First-principles data

Q: What does HSE06@PBE give for Cd8SSeTe6 (No. 25) (+0.5% biaxial strain in the (100) plane)?
A: The theoretical bandgap energy is 1.10 eV.

Q: What does GW (G0W0@PBE) give for cubic lithium iodide?
A: The theoretical direct gap E_g,dir is 6.266 eV.
Experimentally, LiI (Fm-3m) has a band gap of 6.1 eV (rock salt, mostly low-temperature values).